{"compound": "*CH2CHCH + *O → *CH2CHC + *OH on Pt(111)", "method": "optB88-vdW//rev-vdW-DF2", "remark": "the same calculation in rev-vdW-DF2 missed its lab check", "E_a relative to separately adsorbed reactants [eV]": 1.43}
{"compound": "Si0.5Ge0.5(100)-2×1 with 1 ML of Cl (one on every dimer atom)", "system": "surface Cl atom (bonded to Ge, and to Ga of the adsorbate; 0.2 Å above the adsorbate-free surface's top heavy atom) beside reacted GaMe3 (split into C2H6ClGa (with Cl from the slab, on Cl) and CH3 (on Ge)), coverage 0.82 per nm²", "method": "r2SCAN on r2SCAN+rVV10 geometries", "remark": "one random arrangement of the alloy; other products may be lower", "initial-state Bader charge of Cl (no core hole) [e]": -0.56, "q_Bader(Cl) with the core hole (hole charge included) [e]": 0.04}
{"compound": "cleavage of a bond to H in BH2N(C(CH3)(NCH3))(CH3)* forming BHN(C(CH3)(NCH3))(CH3)* and H* on copper (111)", "method": "harmonic transition-state theory on rev-vdW-DF2", "remark": "this method missed its lab check on barriers; a lower, chelated state may have been missed", "log₁₀ of the forward rate constant k_f (s⁻¹) at 200 °C": 6.6, "log₁₀ of the forward rate constant k_f (s⁻¹) at 300 °C": 7.8, "log₁₀ of the forward rate constant k_f (s⁻¹) at 400 °C": 8.6}
{"compound": "free-standing HfO2 slab (parent phase: polar orthorhombic Pca21, orientation: (100), cation layers: 6)", "system": "polar axis c, 1×2 cell, bare, doped with 1 Y for Hf and 1 interstitial H per 51 Å² cell, dopants in the second cation layer", "method": "PBEsol on r2SCAN+rVV10 geometries", "remark": "not checked against measurements; includes a move of the H to the surface", "dissolution energy of bixbyite Y2O3 and H2O in the host, releasing monoclinic HfO2 [eV per Y]": -0.747, "doping-induced shift of the dopant-side vacuum level relative to the far-side vacuum level [eV]": -1.49}
{"compound": "Ni(PF3)4 adsorbed on Ni/Si-terminated NiSi(111) precovered with 3.9 CH3 per nm²", "system": "1.54 nm² cell", "method": "rev-vdW-DF2", "sum of net atomic Bader charges over the adsorbate [e]": -0.07, "adsorption-induced work function change [eV]": 0.06, "largest harmonic frequency of the adsorbed species [cm⁻¹]": 897}
{"compound": "nitrided SiO2 on the polar faces of 4H-SiC", "system": "C atom (bonded to 4 Si at 1.86 to 1.92 Å; 2.4 Å from the defect's centre; 3.3 Å into the 4H-SiC from the interface at the C face (000-1) of 4H-SiC) at interstitial H (charge -1; 2.1 Å into the 4H-SiC from the interface at the C face (000-1) of 4H-SiC) in a stack", "method": "HSE06 ΔSCF", "remark": "atoms' shifts narrowly missed their lab check; one small model of the interface", "ΔE_B(C 1s) relative to the mean E_B inside the 4H-SiC without the defect [eV]": -0.43}
{"compound": "corundum (aluminium oxide)", "system": "vanadium-on-aluminum substitution, charge +2, no free-carrier scattering, 1e20 defects/cm³, averaged over directions", "method": "PBEsol (partly with r2SCAN force constants) + T-matrix and Boltzmann transport", "remark": "the same calculation in r2SCAN missed its lab check on dopants that give free carriers", "lattice thermal conductivity at 300 K with defect scattering from the mass difference only [W m-1 K-1]": 34.4}
{"compound": "amorphous In-Ga-Zn-O (In:Ga:Zn = 3:1:1)", "system": "O atom (bonded to 2 In, 1 Ga and 1 Zn; 2.86 Å from the defect) at an O vacancy holding two H (charge 0; as two H on metals; the missing O was bonded to 1 In and 2 Ga; nearest metals Ga at 2.0 Å, Ga at 2.2 Å, In at 2.7 Å, In at 3.4 Å and In at 3.6 Å)", "method": "LAK on r2SCAN geometries", "remark": "such values missed their lab check; a learned potential made the glass", "oxygen-17 quadrupolar coupling C_Q [MHz]": -2.04}
{"compound": "reaction Rh(MeCp)(chd)* + O* → Rh(cyclo[C(CH2)CHCHCHCH])(chd)* + OH* on Rh(100)", "system": "chd: 1,3-cyclohexadiene", "method": "RPBE//rev-vdW-DF2", "remark": "an adsorbed state has a lower form, perhaps behind a barrier", "E_a relative to separately adsorbed reactants [eV]": 0.79}
{"compound": "O interstitial in amorphous Ga-Zn-O (Ga:Zn = 2:1)", "method": "HSE06 hybrid DFT", "remark": "a learned potential made the glass; not checked against measurements, and a related check on crystals missed", "σ[ε(0/-2)], site-to-site [eV]": 0.19, "standard deviation across defect sites of the 0/-2 thermodynamic transition level measured from the valence band edge [eV]": 0.30}
{"compound": "adsorbate-free Si(001)-(2x1)", "system": "band of the As-H stretch of AsH2 bonded to Si (the lower in wavenumber of 2 such; one mode per cell) at the reacting site after the step AsH3(g) → AsH2* + H* (at the two atoms of one dimer (bare Si and bare C)), 2.4 nm² cell", "method": "r2SCAN+rVV10", "remark": "the product may have lower forms", "average interatomic distance in the bonds that stretch [Å]": 1.526, "k_∥ (Cartesian, interatomic, along the bond) [eV/Å²]": 16.2}
{"compound": "amorphous In-Ga-Zn-O (In:Ga:Zn = 4:1:1)", "system": "In atom (neighbours O at 2.07, 2.08, 2.15 and 2.18 Å; nearest metal In at 3.16 Å; 1.89 Å from the defect) with the most spin in its sphere at an O vacancy with one H 4.0 Å away (charge 0; as H on metal; the missing O was bonded to 3 In and 1 Ga; the metals nearest to the vacant site are In at 1.8 Å, In at 1.9 Å, In at 2.5 Å, In at 3.3 Å and In at 3.4 Å)", "method": "LAK on r2SCAN geometries", "remark": "a learned potential made the glass; it may ionize in a larger cell; this form is never the stable one in HSE06", "l = 0 component of the spin population in the atom's PAW augmentation sphere [electrons]": 0.060, "p-orbital spin population in the atom's PAW sphere [electrons]": 0.054, "d-projected spin population within the atomic PAW sphere [electrons]": 0.009}
{"compound": "gas-phase dissociative ionization e⁻ + V(NtBu)F3 → V(NtBu)F2⁺ + F + 2 e⁻", "method": "B2GP-PLYP-D3(BJ)//ωB97X-D3(BJ)", "remark": "not checked against measurements", "E_th (thermochemical, 0 K) [eV]": 13.74}
{"compound": "zircon (ZrSiO4)", "system": "nitrogen–aluminum defect pair (N_O–Al_Si), charge +3, spin 1/2, about C1 symmetry, nucleus: Al with 4 O at 1.70 to 1.81 Å, part of the defect, 2.94 Å from the atom with the most spin", "method": "r2SCAN on HSE06 geometries", "e²qQ/h of ²⁷Al [MHz]": -12.9, "Voronoi atomic spin population ρ [electrons]": 0.000}
{"compound": "rock-salt magnesia", "system": "zirconium-on-magnesium substitution (Zr_Mg), charge +1, spin 1/2, about D4h symmetry", "method": "PBEsol on HSE06 geometries", "total net spin on magnesium atoms [electrons]": 0.07, "total net spin on oxygen atoms [electrons]": 0.28, "total net spin on zirconium atoms [electrons]": 0.64}
{"compound": "monoclinic HfO2", "space_group": "P21/c", "system": "Lu on Hf's site next to a vacancy of O, on the O site with 3 Hf neighbours at a mean 2.08 Å, net spin 0 μB at charge +1 and 1 μB at charge 0, in a metastable form at charge 0", "method": "r2SCAN meta-GGA", "remark": "from an extrapolated curve; such barriers missed their lab check, and real ones can be far lower", "ΔE_b for electron capture, q = +1 (classical, from potential energy curves along the configuration coordinate) [eV]": 0.01}